Calculated properties

Q: What does rev-vdW-DF2 give for the reaction Co(Me-amd)* → Co* + Me-amd* on Co/Si-terminated CoSi(100) (Me-amd: N,N'-dimethylacetamidinate)?
A: The dTS(Co-N), breaking bond is 2.52 angstrom, the magnitude of the imaginary frequency at the transition state in the rigid-slab approximation is 54 1/cm, the Bader charge on the adsorbate in the transition state (net) is -0.71 e and the zero-point energy contribution to the forward activation barrier is -0.02 eV.

Q: What does rev-vdW-DF2 give for Co(CH3NC(CH3)NCH2)* → Co* + CH3NC(CH3)NCH2* on Co(0001)?
A: The dTS(Co-N), breaking bond is 2.59 angstrom, the magnitude of the imaginary frequency at the transition state in the rigid-slab approximation is 64 1/cm, the Bader charge on the adsorbate in the transition state (net) is -0.59 e and the zero-point energy contribution to the forward activation barrier is 0.02 eV.